Calculated properties

When CsLaPbF6 (P31c) (P3 order with 100% unlike pairs) is calculated with GGA-PBEsol, the E − E(P3 order, 60% unlike pairs) is 13.08 meV/atom.